Calculated properties

When Al₂GaHg₂InS₈ [P-4] is calculated with HSE06+D3, the calculated band gap Eg is 3.02 eV. When Va_O× in AlBaHfLaO₆ [F-43m] is calculated with HSEsol, the M_tot(with vacancy) − M_tot(pristine) is 0.00 μB.